Computed values

Task: estimate the LAK on r²SCAN geometries result for an O atom (of a hydroxyl; neighbours Ga at 1.96 Å (which has 5 O), Zn at 2.15 Å (5 O), In at 2.63 Å (4 O); H at 0.965 Å; 0.97 Å from the defect) at interstitial H (charge -1; as a hydroxyl; nearest metals Ga at 2.5 Å, Zn at 2.7 Å, In at 3.0 Å, In at 3.2 Å and Zn at 3.6 Å) in amorphous InGaZnO4 (remark: such values missed their lab check; a learned potential made the glass; metals trap two of the electrons, and in HSE06 such forms are almost never as stable as charge +1; includes a lasting rearrangement of the glass).
Answer: ¹⁷O C_Q -7.77 MHz and η (EFG) 0.56

Q: What does ωB97M-V//r²SCAN+rVV10 give for the reaction O-[C4H12NSi]* + MoCp2H2 → O-MoH(C5H5)2* + [C4H12NSi]H (MoCp2H2 = bis(cyclopentadienyl)dihydridomolybdenum) at a full inhibitor layer of bis(dimethylamino)dimethylsilane (bound by SiMe2(NMe2)2 + H* → SiC4H12N* + C2H7N; 2.1 per nm²), less one molecule per cell, on amorphous SiO2 with 4.1 OH per nm² (1.45 nm² cell) (remark: not checked against measurements; one patch of a glass that a learned potential made; the reference layer relaxed to a lower form; the slab has a lower form)?
A: The energy of the adsorbed products relative to the separated reactants is 0.69 eV and the net reaction energy with reactants and products at infinite separation is 1.37 eV.